DFT results

r2SCAN gives Ho2TaNbC4 (space group Imma) (remark: 4f moments left out) a magnetic moment per atom of 0.00 μB per atom.